| Formula | Case | Theory | Remark | Result |
|---|---|---|---|---|
| TS3 structure for aqueous NH$_2$O⁻ cleavage of the Si-Si bond of the silicon cluster model Si(SiH$_3$)$_2$F-SiH$_3$ | 3 further explicit waters, etchant at 1 mol/L, associative path; at this point: Si-Si breaks | B3LYP-D4/C-PCM | - | internuclear distance of the scissile Si–Si bond to the leaving group 3.024 Å; absolute value of the imaginary frequency 91 cm-1 |
| CH$_2$CH(CH$_2$)N surface species on a NiAl(100) slab with aluminum termination | - | r2SCAN+rVV10//rev-vdW-DF2 | the same calculation in rev-vdW-DF2 missed its lab check | formation energy (gas-phase references: CH$_4$, NH$_3$, H$_2$) 1.25 eV |